Simulation summary

Crystal & Space group & Functional & Calculated excess of the least direct gap over the band gap in TASK [eV] \\
\hline
NaAlS2 & I-42d & TASK & 0.00 \\
Sr3AlAs3 & Cmce & TASK & 0.00 \\
Ga$_{2}$LiAsSe$_{2}$ & I$\bar{4}$m2, No. 119 & TASK & 0.00 \\
KScS2 & R-3m & TASK & 0.60 \\
CaSnO3 & Pnma & TASK & 0.11 \\
Be3Si9B36C & R3m & TASK & 0.21 \\
AlSe & P6$_{3}$/mmc, No. 194 & TASK & 1.13 \\
Y2O2Se & P-3m1 & TASK & 0.53 \\
In2TiO5 & Pnma & TASK & 0.02 \\
SrMg2As2 & P-3m1 & TASK & 0.85 \\
Ag$_{2}$GeSeS$_{2}$ & Cc, No. 9 & TASK & 0.00 \\
Zn$_{2}$CdMgS$_{4}$ & I$\bar{4}$2m, No. 121 & TASK & 0.00 \\
V$_{2}$Ca$_{2}$O$_{7}$ & P$\bar{1}$, No. 2 & TASK & 0.03 \\
Ag3Ga(PO4)2 & C2/m & TASK & 0.20 \\
BeSe & P6$_{3}$/mmc, No. 194 & TASK & 2.47 \\
stannite ZnCu$_{2}$SiTe$_{4}$ & - & TASK & 0.12 \\